[TASK] Li2MgSiSe4 in I-4: theoretical excess of the least direct gap over the band gap in TASK = 0.00 eV
[TASK] Ge(SeO3)2 in P21/c: theoretical excess of the least direct gap over the band gap in TASK = 0.06 eV
[TASK] AcGaO3 in Pm-3m: theoretical excess of the least direct gap over the band gap in TASK = 0.12 eV
[TASK] Na5GaGe2 in P21/m: theoretical excess of the least direct gap over the band gap in TASK = 0.17 eV
[TASK] Hg3ZnTe4 in I-42m: theoretical excess of the least direct gap over the band gap in TASK = 0.00 eV
[TASK] LiCuIn2S4 in I-4: theoretical excess of the least direct gap over the band gap in TASK = 0.00 eV
[TASK] Mg3ZnS4 in P-43m: theoretical excess of the least direct gap over the band gap in TASK = 0.00 eV
[TASK] Rb2LiNbS4 in P-1: theoretical excess of the least direct gap over the band gap in TASK = 0.03 eV
[TASK] SiAsS in P-1: theoretical excess of the least direct gap over the band gap in TASK = 0.71 eV
[TASK] lanthanum lutetium oxide in Pnma: theoretical excess of the least direct gap over the band gap in TASK = 0.00 eV
[TASK] Ta3O7F in Cmmm: theoretical excess of the least direct gap over the band gap in TASK = 0.00 eV
[TASK] K3TeCl in P21/m: theoretical excess of the least direct gap over the band gap in TASK = 0.00 eV
[TASK] HgGa4As4Se in R3m: theoretical excess of the least direct gap over the band gap in TASK = 0.00 eV